First-principles data

## the gas-phase dissociation Hf(OMe)4(NHMe2) → Hf(OMe)4 + HNMe2
PBE0-D3(BJ)//ωB97X-D3(BJ) results
remark: not checked against measurements
energy required to break the bond at T = 0 K: 0.71 eV

## amorphous Al2O3 with 7.2 OH per 100 Å² of surface, tetrakis(dimethylamido)hafnium adsorbed on a full inhibitor layer of acetic acid (bound by AcOH + OH* → C2H3O2* + H2O; 5.4 per nm²), less one molecule per cell,, 1.11 nm² of surface per supercell
transition-state theory on optB88-vdW//r2SCAN+rVV10 results
remark: not checked against measurements; one patch of a glass that a learned potential made; the reference layer relaxed to a lower form; the slab has a lower form; with estimated vibrations
150 °C rate constant for desorption as the intact molecule, as log10(k/s⁻¹): 9.6
250 °C rate constant for desorption as the intact molecule, as log10(k/s⁻¹): 12.1